crystal & symmetry & system & functional & remark & result \\
\hline
Lu2C3N6 & R32 & S substituting for N, substitution level 1/24 & r2SCAN & - & total spin magnetic moment of the cell 1 μ_B; max. atomic spin moment m_s 0.168 μ_B \\
TiMnPd14 & P4/mmm & neutral H interstitial, 32 atoms/cell & r2SCAN & - & density of states within about 0.4 eV of the Fermi energy 0.910 states/eV per atom; DOS spin polarization near E_F -8.19 %; total spin magnetic moment of the cell 10.54 μ_B; max. atomic spin moment m_s 4.242 μ_B \\
Cs2TcBr6 & Fm-3m & (1 1 0) slab, t_film = 7.4 Å & MACE-MPA-0 (machine-learned potential) & - & surface formation energy 0.07 J m-2 \\
TaW2MoSe8 & Cm & - & rVV10 & - & E_f -0.56 eV/atom \\
CaScPt2Al & I-4m2 & (1 0 0) slab, t_film = 12.5 Å & rev-vdW-DF2 & - & workfunction 3.48 eV \\
NbPd5Ag2 & I4/mmm & Pt substituting for Pd (next to 4 Ag, 2 Nb and 6 Pd), 1 in 20 & PET-MAD-S 1.6 (machine-learned potential) & - & substitution energy -0.19 eV \\
Ti4InN2S & P-6m2 & neutral S vacancy, 32-atom cell & PBEsol & - & density of states within about 0.4 eV of the Fermi energy 0.549 states/eV per atom \\
fluorite NpO2 & - & (1 1 0) slab, t_film = 5.6 Å & PBEsol+U & doubtful: it includes the strain energy of another functional's geometry & surface formation energy 1.58 J m-2 \\
Sr2CdO3 & P-3m1 & (10-10) slab, t_film = 12.3 Å & r2SCAN & - & surface formation energy 1.37 J m-2 \\
RbSnCl2I & P-1 & - & sX-LDA & doubtful & hole effective mass m_h* harmonically averaged over directions 0.464 m₀ \\
GeSi3C3Sn & Pm & - & r²SCAN+SOC & - & density of states within about 0.4 eV of the Fermi energy 0.068 states/eV per atom \\
Be6NiZn & R-3m & (11-20) slab, t_film = 5.5 Å & HSE06 & - & calculated VBM–CBM gap 0.00 eV \\
Ta3Cr2Mn & Cmmm & - & revTPSS & doubtful: it includes the strain energy of another functional's geometry & E_f -0.11 eV/atom \\
LiCaAs & - & film, in (001) orientation,, thickness ~8 Å, Cd replacing the outermost Ca atoms & HISS & - & ionization energy 4.42 eV \\
ScTi4Ir5 & P4/mmm & - & optPBE-vdW & - & density of states within about 0.2 eV of the Fermi energy 0.877 states/eV per atom \\
Rb2OsO4 & I-42m & (1 0 1) slab, t_film = 15.2 Å & sX-LDA & - & calculated minimum vertical band gap 1.986 eV \\
Y6C2NTe3 & C2/m & (0 1 0) slab, t_film = 5.6 Å & r2SCAN & - & surface formation energy 1.36 J m-2 \\
RaCoN3 & C2/m & - & PET-MAD-S 1.6 (machine-learned potential) & - & bulk modulus B_0 51 GPa \\
Ta3Pt & Pm-3n & - & MACE-MPA-0 (machine-learned potential) & - & E_f -0.45 eV/atom \\
ordered MgBr0.5I1.5 & Pm & 2D slab, 2 monolayers & TASK & - & EA 1.02 eV \\
HfPdNiAl & P63mc & - & HISS & - & density of states within about 0.4 eV of the Fermi energy 0.388 states/eV per atom \\
CaH2O2-II & - & neutral H vacancy (site 2 of 2), 40-atom simulation cell, with respect to the elemental phases & r2SCAN & - & formation energy E_f 2.74 eV \\
NiSiGe & P4/mmm & - & MACE-MPA-0 (machine-learned potential) & - & volume per atom 14.8 Å^3/atom \\
Zr4Sn2CN & P-3m1 & (11-20) slab, t_film = 5.0 Å & r²SCAN+rVV10+SOC & doubtful: it includes the strain energy of another functional's geometry & surface formation energy 1.95 J m-2 \\